PET-OMAD-S (machine-learned potential) gives NaCaCdSb (F-43m) a shear modulus (Hill average) of 18.56 GPa, a Young's modulus (Hill average) of 46.56 GPa, an elastic constant C11 of 51.47 GPa, an elastic constant C12 of 21.67 GPa, an elastic constant C44 of 21.49 GPa and a Poisson's ratio (Hill average) of 0.255. GGA-PBEsol predicts that rocksalt CaO (Fm-3m) has a shear modulus (Hill average) of 80.12 GPa, a Young's modulus (Hill average) of 195.3 GPa, an elastic constant C11 of 230.0 GPa, an elastic constant C12 of 58.68 GPa, an elastic constant C44 of 76.62 GPa and a Poisson's ratio (Hill average) of 0.219. Experiment gives CaO (Fm-3m) a shear modulus of 81.12 GPa (rock salt, 298 K, Hill average of single-crystal constants, pulse ultrasonics), a Young's modulus of 181 GPa (polycrystal, 273 K), a C11 of 224 GPa (cubic), a C12 of 60 GPa (lime, single crystal, 298 K), a C44 of 81 GPa (NaCl type, single crystal, 298 K, adiabatic) and a Poisson's ratio of 0.218 (rock salt, 298 K, Hill average of single-crystal constants, pulse ultrasonics). AM05 predicts that SrCaAgSb (F-43m) has a shear modulus (Hill average) of 24.92 GPa, a Young's modulus (Hill average) of 61.75 GPa, an elastic constant C11 of 76.17 GPa, an elastic constant C12 of 21.10 GPa, an elastic constant C44 of 23.31 GPa and a Poisson's ratio (Hill average) of 0.239. PET-MAD-S 1.6 (machine-learned potential) predicts that CaSnTe2 (P4/mmm) has a shear modulus (Hill average) of 24.59 GPa, a Young's modulus (Hill average) of 61.59 GPa, an elastic constant C11 of 73.35 GPa, an elastic constant C12 of 39.48 GPa, an elastic constant C13 of 11.29 GPa and an elastic constant C33 of 102.8 GPa. GGA-PBEsol gives VAu (P2/m) a shear modulus (Hill average) of 73.75 GPa, a Young's modulus (Hill average) of 197.3 GPa, a Poisson's ratio (Hill average) of 0.338, a longitudinal speed of sound in a polycrystal of 4.656 km/s, a transverse speed of sound in a polycrystal of 2.304 km/s and an elastic Debye temperature of 313.5 K. GGA-PBEsol gives RuTe2 (Pa-3) (at 2 GPa) a shear modulus (Hill average) of 86.41 GPa, a Young's modulus (Hill average) of 215.6 GPa, an elastic constant C11 of 290.3 GPa, an elastic constant C12 of 68.35 GPa, an elastic constant C44 of 73.04 GPa and a Poisson's ratio (Hill average) of 0.247. PET-OMat-S (machine-learned potential) gives In3CrNi2O6 (C2/m) a shear modulus (Hill average) of 50.68 GPa, a Young's modulus (Hill average) of 132.6 GPa, a highest zone-centre vibration of the computed cell of 593.6 cm⁻¹, an energy of mixing from InCrO2 and InNiO2 in the R-3m structure of -15.26 meV/atom, a Poisson's ratio (Hill average) of 0.309 and a longitudinal speed of sound in a polycrystal of 5.350 km/s. PET-MAD-S 1.6 (machine-learned potential) gives Hf5Al (Cmmm) a shear modulus (Hill average) of 45.49 GPa, a Young's modulus (Hill average) of 117.3 GPa, a Poisson's ratio (Hill average) of 0.290, a longitudinal speed of sound in a polycrystal of 3.560 km/s, a transverse speed of sound in a polycrystal of 1.937 km/s and an elastic Debye temperature of 233.2 K. PET-OMAD-S (machine-learned potential) gives CaB2C2 (I4/mcm) a shear modulus (Hill average) of 99.71 GPa, a Young's modulus (Hill average) of 242.0 GPa, an elastic constant C11 of 447.3 GPa, an elastic constant C12 of 214.1 GPa, an elastic constant C13 of 18.83 GPa and an elastic constant C33 of 147.1 GPa. PET-OMat-S+D3(BJ) (machine-learned potential) predicts that Ga2Al5P7 (R3m) has a shear modulus (Hill average) of 48.28 GPa, a Young's modulus (Hill average) of 122.1 GPa, an elastic constant C11 of 160.1 GPa, an elastic constant C12 of 54.81 GPa, an elastic constant C13 of 44.07 GPa and an elastic constant C33 of 170.4 GPa. PET-OMat-S (machine-learned potential) predicts that Hf2TiN (Immm) has a shear modulus (Hill average) of 69.72 GPa, a Young's modulus (Hill average) of 179.6 GPa, a Poisson's ratio (Hill average) of 0.288, a longitudinal speed of sound in a polycrystal of 4.693 km/s, a transverse speed of sound in a polycrystal of 2.560 km/s and an elastic Debye temperature of 335.0 K. MACE-MPA-0 (machine-learned potential) predicts that Ba2GaTaO6 (Fm-3m) has a shear modulus (Hill average) of 78.33 GPa, a Young's modulus (Hill average) of 199.3 GPa, an elastic constant C11 of 214.7 GPa, an elastic constant C12 of 111.1 GPa, an elastic constant C44 of 103.4 GPa and a Poisson's ratio (Hill average) of 0.272.